1. substrate-free film of 16 cation planes cut parallel to (210) from a halite-type MgO crystal (Fm-3m), (2×1) surface cell of 39 Å², 4 H2O adsorbed per side: LDA on r2SCAN+rVV10 geometries (remark: not checked against measurements) energy relative to the bulk rock salt (Fm-3m) phase and free H2O at 0 K -153.2 meV per cation